Computed values

Q: What does HSE06 give for TlYAs2O8 (space group I-4m2, tetragonal)?
A: The theoretical direct band gap is 3.32 eV, the theoretical band gap including spin-orbit coupling is 3.32 eV and the theoretical min. direct gap (incl. SOC) is 3.34 eV.

Task: estimate the r2SCAN result for La4ScZn5 (space group P4/mmm).
Answer: bulk modulus K 52 GPa

Task: estimate the r²SCAN+rVV10 result for PuCsCl6 (space group P-31c, trigonal).
Answer: minimum Pu–Cl interatomic distance 2.51 Å and minimum Cs–Cl interatomic distance 3.56 Å

Task: estimate the r2SCAN result for PtNiZr4 (space group I422, tetragonal).
Answer: V/N 19.4 A^3/atom